DFT results

cubic AlAg₂Mg (Fm3̄m); PBE; lattice parameter along the a axis 6.520 Å
MgZnSiO4 (Imma), Cu substituting for Zn, 1 in 4; PBE+D3(BJ); total magnetic moment per cell 1 Bohr magnetons; largest on-site spin moment 0.734 Bohr magnetons
orthorhombic GaIn₃PSb₃ (Amm2); vdW-DF-cx; volume per atom 31.7 Å^3/atom
orthorhombic Pb₄Pt(001) surface (Ccce), 10.0 Å film; optB88-vdW; surface energy 0.57 J m⁻²